Simulation summary

PET-OMAD-S (machine-learned potential) gives monoclinic GaSc<sub>5</sub>N<sub>6</sub> (P2/m, monoclinic) a formation energy of -1.76 eV/atom.
r2SCAN gives tetragonal Pb<sub>2</sub>CdSeTe<sub>2</sub> (I-4m2, tetragonal) a formation energy of -0.40 eV/atom.
rMS-RPBEl gives trigonal AlCo<sub>2</sub>Si<sub>2</sub> (P-3m1, trigonal) a formation energy of -0.50 eV/atom.
LDA gives Na3Sr3AsSb2 (P-62m) a formation energy of -0.97 eV/atom.
MACE-MPA-0 (machine-learned potential) gives cubic TaGe (Fm-3m, cubic) a formation energy of 0.09 eV/atom.
r2SCAN gives orthorhombic ordered Zr<sub>0.5</sub>Ti<sub>1.5</sub>N (Amm2, orthorhombic) a formation energy of -1.41 eV/atom.
PBEsol gives tetragonal Ag<sub>2</sub>AuPt (P4mm, tetragonal) a formation energy of 0.00 eV/atom.
LDA predicts that La2CuAl7 (P4mm) has a formation energy of -0.42 eV/atom.
mBEEF gives cubic indium niobate (F-43m, cubic) a formation energy of -2.38 eV/atom.
r²SCAN+SOC gives K3Ag3Sb2 (R-3m) a formation energy of -0.43 eV/atom.
SCAN predicts that orthorhombic Al<sub>5</sub>P<sub>3</sub>O<sub>3</sub> (Pmm2, orthorhombic) has a formation energy of -1.69 eV/atom.
RPA@PBEsol gives rhombohedral GaMn<sub>2</sub>B<sub>6</sub> (R-3m, rhombohedral) (remark: doubtful: it includes the strain energy of another functional's geometry) a formation energy of 0.05 eV/atom.
r2SCAN gives monoclinic AlInSe<sub>3</sub> (Cc, monoclinic) a formation energy of -0.85 eV/atom.
PBEsol predicts that MgMoPd6 (P4/mmm) has a formation energy of -0.32 eV/atom.
HSE06 predicts that BaGa2As2 (R-3m) (remark: doubtful: it includes the strain energy of another functional's geometry) has a formation energy of -0.74 eV/atom.
OFR2 gives rhombohedral ordered Cd<sub>0.8</sub>Zn<sub>0.2</sub>Se (R-3m, rhombohedral) (remark: doubtful: it includes the strain energy of another functional's geometry) a formation energy of -0.55 eV/atom.
r2SCAN gives cubic ordered Li<sub>3</sub>Sb<sub>0.75</sub>As<sub>0.25</sub> (Pm-3m, cubic) a formation energy of -0.76 eV/atom.
WC predicts that trigonal LaCa (P-3m1, trigonal) (remark: doubtful: it includes the strain energy of another functional's geometry) has a formation energy of 0.06 eV/atom.
SevenNet-l3i5 (machine-learned potential) gives monoclinic Zn<sub>3</sub>SrBa<sub>2</sub>O<sub>6</sub> (C2, monoclinic) a formation energy of -2.04 eV/atom.
PET-OMat-S (machine-learned potential) predicts that rhombohedral InTl<sub>2</sub>CsCl<sub>6</sub> (R3, rhombohedral) has a formation energy of -1.45 eV/atom.
SevenNet-0 (machine-learned potential) predicts that monoclinic KRbI<sub>2</sub>O<sub>6</sub> (Pm, monoclinic) has a formation energy of -1.03 eV/atom.
PET-OMAD-S (machine-learned potential) predicts that cubic AlZnLiSc (F-43m, cubic) has a formation energy of -0.30 eV/atom.
r2SCAN predicts that tetragonal ordered Rb<sub>1.5</sub>K<sub>0.5</sub>O (P-4m2, tetragonal) has a formation energy of -1.11 eV/atom.
r²SCAN+rVV10 predicts that cubic Ni<sub>6</sub>Y<sub>2</sub>B (Fm-3m, cubic) has a formation energy of -0.36 eV/atom.